transition-state theory on r2SCAN+rVV10 predicts that the reaction O-H* + MoCl5 → O-MoCl4* + HCl at a full inhibitor layer of pivalic acid (bound by tBuCOOH + OH* → C5H9O2* + H2O; 2.8 per nm²), less one molecule per cell, on amorphous SiO2 with 4.1 OH/nm² (supercell area 1.45 nm², p_gas = 10 Pa) (remark: not checked against measurements; one patch of a glass that a learned potential made; the slab has a lower form; with estimated vibrations) has an Arrhenius activation energy for reaction from the adsorbed state (400 °C) of 1.10 eV, a log10 A (s⁻¹), reaction from the adsorbed state, 400 °C of 13.2, a lg(k/s⁻¹) for the reaction starting from the adsorbed state, 400 °C of 5.0, a log k_b (base 10, backward reaction, s⁻¹) at 400 °C of 8.5, an Arrhenius activation energy of the gaseous product's desorption step, 400 °C of 0.23 eV and a log₁₀ of the Arrhenius prefactor for desorption of the gaseous reaction product, in s⁻¹, at 400 °C of 14.3.